{"compound": "C₁₆H₁₂N₄O₂S", "space_group": "#2", "method": "r2SCAN+rVV10", "formation energy [eV per atom]": 0.1}